* β-gallium(II) sulfide (space group P6<sub>3</sub>/mmc, no. 194), two-dimensional (2D) nanosheet, 2 layers: r2SCAN+D4 electron affinity 3.80 eV
* CdIn2Se4 (space group I-42m), (101) surface, 10.4 Å film: DFT-PBE electron affinity 4.47 eV
* indium arsenide (InAs), (110)-oriented film, about 9 Å thick, with N for the outermost As: HSE03 (remark: doubtful: the k-mesh, or the interpolation on it, may be too coarse) electron affinity 5.01 eV
* strontium cadmium tin hydride SrCdSnH<sub>2</sub> (space group P3m1, no. 156), (11-20) facet, 9.5 Å film: DFT-PBEsol electron affinity 3.81 eV
* t-hafnium oxide, (100) facet, 8.9 Å film: DFT-PBE electron affinity 1.85 eV [experiment: HfO2 (phase not stated): electron affinity = 2.7 eV]
* CdMgSSe (space group P3m1, no. 156), (11-20) facet, 12.5 Å film: revPBE electron affinity 3.78 eV
* bismuth antimonide (BiSb) (space group R3m, no. 160), (11-20) facet, 9.0 Å film: LAK electron affinity 4.19 eV
* scandium copper indium oxide ScCu<sub>3</sub>In<sub>2</sub>O<sub>6</sub> (space group C2/m, no. 12), (010) facet, 14.8 Å film: r2SCAN+D3(BJ)-ATM electron affinity 3.43 eV